Q: What does PBEsol give for nickelskutterudite (NiAs₃) in Im3̄, no. 204?
A: The DOS within ~0.4 eV of E_F is 0.479 states/eV per atom.

Task: estimate the GFN1-xTB (tight binding) result for WMoSe₄ in Pmmn, no. 59 (+1% isotropic strain within the (010) plane).
Answer: harmonic average of the effective mass of holes over crystal directions 1.038 m₀, strain energy per atom 2.134 meV/atom and ⟨σ_∥⟩ (tension positive) 1.737 GPa